Simulation summary

According to DFT-PBEsol, the TlMnAsI6 (11-20) surface in P312 (d_slab = 3.7 Å) has a magnetic moment of 0.6 μB/atom.
According to DFT-HSE06, Eu2BiSb2 in Immm has a magnetic moment of 2.8 μB/atom.
At the DFT-r2SCAN level, Fe4CoGa2 in R-3m shows a magnetic moment of 1.6 μB/atom.
At the DFT-r2SCAN level, Ti3In2 in R-3m shows a magnetic moment of 0.3 μB/atom.
According to DFT-HSE06, a (010) film of Ti4In (about 8 Å thick ({001} on the underlying tetragonal axes), with Al for the outermost In) has a magnetic moment of 0.5 μB/atom.
At the DFT-PBEsol level, the (110) surface of Mn2FeAl3 in P4/mmm (6.0 Å film) shows a magnetic moment of 1.1 μB/atom.
According to DFT (LDA), the Co5Si (101) surface in P4/mmm (d_slab = 7.4 Å) has a magnetic moment of 1.1 μB/atom.
At the HLE17 level, RuPt2O6 in P-31m shows a magnetic moment of 0.1 μB/atom.
At the HSEsol level, the Ru4FeGa5 (110) surface in P4/mmm (d_slab = 6.3 Å) shows a magnetic moment of 0.4 μB/atom.
At the r2SCAN+rVV10 level, a free-standing 2D crystal of CrPS4 in C2/m (2 ML) shows a magnetic moment of 0.5 μB/atom.
At the DFT-r2SCAN level, a slab model of the (110) surface of Ti2MoMn3 (~8 Å thick) (remark: doubtful) shows a magnetic moment of 0.6 μB/atom.
According to DFT-PBEsol, a sheet of AgCoCl3 in Cmc21 (1 layer) (remark: not the ground state) has a magnetic moment of 0.6 μB/atom.
According to WC, C15 LaCo2 in Fd-3m (remark: doubtful: a missing or small moment may come from starting with too little spin, or none) has a magnetic moment of 0.0 μB/atom.
At the r2SCAN+rVV10 level, CrAlSe3 in P21/m shows a magnetic moment of 0.6 μB/atom.
At the PBEsol+SOC level, the PuRu (110) surface in Pm-3m (d_slab = 11.7 Å) (remark: doubtful) shows a magnetic moment of 1.9 μB/atom.
According to DFT-PBEsol, the Fe2CoNi (110) surface in Pmmm (d_slab = 4.0 Å) has a magnetic moment of 1.9 μB/atom.
At the DFT-r2SCAN level, the Fe4PtPd2Ni3 (110) surface in P4mm (d_slab = 3.7 Å) shows a magnetic moment of 1.7 μB/atom.
At the BEEF-vdW level, FeAlO4 in I41md (remark: not the ground state) shows a magnetic moment of 0.5 μB/atom.
According to DFT-HSE06, CoRh4PtNi2 in Cm has a magnetic moment of 0.9 μB/atom.
According to vdW-DF2, V4O2H7F in P1 has a magnetic moment of 0.6 μB/atom.
At the PBEsol+SOC level, the BaMn2Ge2 (100) surface in I4/mmm (d_slab = 4.0 Å) shows a magnetic moment of 1.3 μB/atom.
At the PBEsol+SOC level, MoInO4 in P21/c shows a magnetic moment of 0.2 μB/atom.
According to DFT-r2SCAN, a slab model of the (11-20) surface of KIrF6 (roughly 8 angstroms thick, using the ordered phase's crystallographic axes) has a magnetic moment of 0.2 μB/atom.
At the DFT (LDA) level, Cr2CuAgSbS6 in C2 shows a magnetic moment of 0.5 μB/atom.
At the DFT-HSE06 level, the (10-10) surface of Co5Ni in P-62m (3.7 Å film) (remark: doubtful: the run may have ended in a false, metastable or unconverged electronic or spin state) shows a magnetic moment of 1.9 μB/atom.
According to DFT-r2SCAN, Cu4ZnCoPb2Se8 in Amm2 has a magnetic moment of 0.1 μB/atom.
At the DFT-HSE06 level, the (010) surface of Cu3Nb2O8 in P-1 (4.8 Å film) (remark: not the ground state) shows a magnetic moment of 0.2 μB/atom.
According to TASK, Mg2VBr6 in C2/m has a magnetic moment of 0.3 μB/atom.
According to DFT-HSE06, a sheet of MoSn4S10 in C2/m (1 layer) has a magnetic moment of 0.1 μB/atom.
According to DFT-HSE06, the KNa2CrO4 (100) surface in I-42m (d_slab = 14.4 Å) has a magnetic moment of 0.1 μB/atom.
At the DFT-r2SCAN level, the RbMgCrF6 (11-20) surface in P312 (d_slab = 5.2 Å) shows a magnetic moment of 0.3 μB/atom.
At the DFT-r2SCAN level, the LaCrF6 (001) surface in Fm-3m (d_slab = 8.4 Å) shows a magnetic moment of 0.4 μB/atom.